Computed values

HSEsol predicts that NiAg₅In₄ [C2/m, No. 12] (+1.2% biaxial strain in the (001) plane) has a calculated band gap of 0.00 eV.
PBEsol gives Sr₂FeWO₆ [Fm3̄m, No. 225] (spins ferromagnetic) a density of 7.221 g/cm³ and a mean distance to the nearest neighbour of 2.099 Å.
mBJ predicts that InBiSb₂O₈ [I4̄, No. 82] has a hole mass (harmonic mean over directions) of 2.052 m_e.
LDA gives Zr₅Zn₂Al [I4/mmm, No. 139] (remark: doubtful: it includes the strain energy of another functional's geometry) a formation energy of -0.28 eV per atom.
r²SCAN predicts that AgCuHgSnS₄ [I4̄, No. 82] (remark: doubtful: the gap is so narrow that the bands may be crossed or inverted) has a calculated band gap of 0.03 eV.
HSE06 gives Fe₃TlCd₂ [P4/mmm, No. 123] a magnetic moment of 1.43 μB per atom.
When InSb (cubic, F-43m) at ambient pressure is measured, the band gap is 0.18 eV (300 K). HSE06 predicts that InSb [Cmcm, No. 63] (at 1 GPa) has a calculated band gap of 0.00 eV.
LDA predicts that VSiO2 [R-3m] has a density of states within about 0.2 eV of the Fermi level of 0.635 states/eV per atom and a mean Fermi velocity of 3.679 10⁵ m/s.
OFR2 gives PtV₂Se₆ [C2/m, No. 12] (no spin) a density of states within about 0.4 eV of the Fermi level of 0.606 states/eV per atom.
PBEsol predicts that KBa₂BiO₅ [Immm, No. 71] (-1% biaxial strain in the (010) plane) has an electron effective mass of 0.72 electron masses.
PBEsol0 gives C3H5NTe2 [P-1] (at 2 GPa) a calculated band gap of 3.17 eV.
SCAN predicts that In₂Al₃N₃P₂ [R3m, No. 160] (on the lattice of Ga2Al3N3P2) has a density of states within about 0.2 eV of the Fermi level of 0.085 states/eV per atom.
SCAN+rVV10 gives MnPdSeS₃ [Cm, No. 8] (+1.6% uniaxial strain along [010], other dimensions held) a largest spin moment on one atom of 3.149 μB, an energy relative to the unstrained cell of 1.955 meV/atom and a uniaxial stress, positive in tension of 2.073 GPa.
MACE-MPA-0 (machine-learned potential) gives Zn₃SnHg₂S₆ [P1, No. 1] a bulk modulus of 49 GPa.
rVV10 gives TiCl₂ [Fmm2, No. 42] (-0.5% biaxial strain in the (010) plane) an energy relative to the unstrained cell of 0.493 meV/atom and a mean in-plane stress, positive in tension of -0.808 GPa.
MACE-MPA-0 (machine-learned potential) predicts that CsPbSb [P6₃mc, No. 186] has an elastic constant C44 of 9.85 GPa, a Poisson's ratio (Hill average) of 0.292, a longitudinal speed of sound in a polycrystal of 2.304 km/s, a transverse speed of sound in a polycrystal of 1.248 km/s and an elastic Debye temperature of 116.8 K.
PBEsol+DMFT predicts that FeCo₂Sn [P4/mmm, No. 123] has a calculated band gap of 0.00 eV.
HSE03+SOC gives C₄H₅N₃S [P1̄, No. 2] an electron effective mass of 1.84 electron masses.
PBEsol gives Sr₂SiTeSe₃ [P2₁/m, No. 11] a hole mass (harmonic mean over directions) of 0.471 m_e.
EAM (force field) predicts that TiWMoCo [Imm2, No. 44] (-0.5% uniaxial strain along [010]) has an energy relative to the unstrained cell of 0.289 meV/atom and a uniaxial stress, positive in tension of -1.187 GPa.
r²SCAN predicts that Sc₆ZrSnO₂ [Cm, No. 8] has a formation energy of -1.44 eV per atom.
PBEsol predicts that Sr₂Mo₂NO₅ [P4/mmm, No. 123] has an elastic constant C33 of 396.6 GPa, an elastic constant C44 of 84.37 GPa, a Poisson's ratio (Hill average) of 0.281, a longitudinal speed of sound in a polycrystal of 7.422 km/s, a transverse speed of sound in a polycrystal of 4.093 km/s and an elastic Debye temperature of 588.3 K.
r²SCAN predicts that Ir₂Ni [Pnma, No. 62] has a density of 18.64 g/cm³, a mean distance to the nearest neighbour of 2.606 Å, a lattice constant a of 5.303 Å, a lattice constant b of 3.762 Å, a lattice constant c of 7.917 Å and a mean distance from the Ir site to its 12 nearest neighbours of 2.653 Å.
r²SCAN gives CuIrAl₁₀ [Pmmm, No. 47] (+4.5% shear strain between [010] and [001]) a density of states within about 0.4 eV of the Fermi level of 0.312 states/eV per atom, an energy relative to the unstrained cell of 4.053 meV/atom and a shear stress of 1.935 GPa.